Calculated properties

compound, case, method, remark, number of free electrons per dopant
"Si-doped AlP (F-43m, 3.8×10²⁰ cm⁻³, 1.56% of Al sites substituted)", "periodic array of neutral dopants, at the undoped r2SCAN lattice, no spin-orbit coupling", r²SCAN, not checked against measurements, 1
InGaZnO4 (R3m) with As on 11.1% of the Zn sites (1.4×10²¹ cm⁻³), "crystal with Ga and Zn in separate layers, periodic array of neutral dopants, at the undoped r2SCAN lattice, site symmetry 1, no spin-orbit coupling", r²SCAN, "not checked against measurements; another form is close in energy, and other methods may prefer it; one dopant per cell can't show mixed charge states", 1
"Ga_Mg-doped MgZnO2 (Pmc2_1, 3.12% of Mg sites, 6.6×10^20 cm^-3)", "ordered alloy, periodic array of neutral dopants, at the undoped r2SCAN lattice, no spin-orbit coupling", LAK on r2SCAN geometries, not checked against measurements, 1
"C-doped BAs (F-43m, 5.7×10²⁰ cm⁻³, 1.56% of B sites substituted)", "periodic array of neutral dopants, at the undoped r2SCAN lattice, no spin-orbit coupling", HSE06 on r2SCAN geometries, not checked against measurements; one dopant per cell can't show mixed charge states, 1
"Nb_Mg-doped MgZnO2 (Pmc2_1, 3.12% of Mg sites, 6.6×10^20 cm^-3)", "ordered alloy, periodic array of neutral dopants, at the undoped r2SCAN lattice, no spin-orbit coupling", r²SCAN, not checked against measurements; one dopant per cell can't show mixed charge states, 1
"Al-doped ZnSe (F-43m, 6.9×10²⁰ cm⁻³, 3.12% of Zn sites substituted)", "periodic array of neutral dopants, at the undoped r2SCAN lattice, no spin-orbit coupling", LAK on r2SCAN geometries, not checked against measurements, 1